Calculated properties

- LiAg2AsTeSe3 (space group No. 1): PET-OMAD-S (machine-learned potential) formation energy -0.21 eV/atom
- In2Cs3I5 (space group No. 12): DFT-PBEsol lattice constant a 17.14 Å, lattice constant b 5.177 Å, lattice constant c 12.50 Å, density 4.334 g/cm³, mean distance to the nearest neighbour 3.528 Å, β of the conventional cell 119.3 °
- Ga2B6N5P3 (space group No. 156): DFT-HSE06 computed smallest direct gap 1.201 eV, hole mass (harmonic mean over directions) 0.365 m_e
- Sr2NiAgSi6 (space group Amm2): DFT-r2SCAN formation energy -0.33 eV/atom
- In2Sr2O5 (space group No. 121): DFT-PBEsol lowest optical phonon at the zone centre (negative if imaginary) 125.4 cm⁻¹, mean electronic relative permittivity 4.379, long-wavelength refractive index (mean over directions) 2.092, birefringence (extraordinary less ordinary index) 0.036
- Bi2Ni (space group No. 12): PET-OMAD-S (machine-learned potential) (remark: without LO-TO splitting) highest zone-center phonon frequency 207 cm-1
- RuNa2Br6 (space group No. 148): OFR2 density of states within about 0.2 eV of the Fermi level 0.536 states/eV per atom, spin polarisation near the Fermi level -99.69 %, largest spin moment on one atom 1.421 μB
- ordered LaTe0.5S0.5 (space group No. 166): DFT-HSE06 lowest optical phonon at the zone centre (negative if imaginary) 106.8 cm⁻¹
- PbZnAg2Te4 (space group No. 82): DFT-r2SCAN lowest optical phonon at the zone centre (negative if imaginary) 29.05 cm⁻¹
- CaMgSbI (space group R-3m): DFT (LDA) lowest optical phonon at the zone centre (negative if imaginary) 38.49 cm⁻¹
- ordered InAs0.8Sb0.2 (space group No. 119): GFN1-xTB (tight binding) volume 29.4 Å³/atom
- ZrSc2CdO (space group No. 123): DFT (LDA) bulk modulus 131 GPa
- YIn3Sc2N6 (space group No. 12): DFT (LDA) computed smallest direct gap 2.118 eV
- AuPtSr4 (space group No. 123): DFT-r2SCAN resistivity from phonons at 300 K (in the basal plane) 44.65 μΩ cm, resistivity from phonons at 300 K (along c) 41.13 μΩ cm, electron-phonon coupling constant λ 0.456, electrons' mean free path at 300 K 7.129 nm
- HfPt4Se9Te (space group P3m1): GFN1-xTB (tight binding) (remark: doubtful: it relaxed to a cell whose proportions differ from the given one's by over 8%) density of states within about 0.4 eV of the Fermi level 0.615 states/eV per atom
- Ti2SnS5Se (space group P3m1): optB88-vdW volume 21.3 Å³/atom
- In4Al3As2P5 (space group R3m): DFT-r2SCAN volume 24.2 Å³/atom
- AuLa2Ca (space group No. 166): PET-OMat-S (machine-learned potential) elastic constant C11 25.25 GPa, elastic constant C12 7.32 GPa, elastic constant C13 17.27 GPa, elastic constant C33 40.21 GPa, elastic constant C44 10.85 GPa
- ZnMg2SeTe2 (space group No. 119): DFT-PBEsol elastic Debye temperature 211.4 K
- ordered Sr0.5Ca0.5Te (space group No. 166): PET-OMat-S (machine-learned potential) energy relative to the P4/mmm structure -13.62 meV/atom
- AlMoGe (space group No. 153): DFT-PBEsol volume 14.8 Å³/atom
- Al7InN5As3 (space group No. 6): AM05 volume 14.9 Å³/atom
- Ag2Ni3Zn (space group P4/mmm): DFT-PBEsol volume 12.8 Å³/atom
- Y2NiIn (space group P4/mmm): DFT-r2SCAN volume 22.8 Å³/atom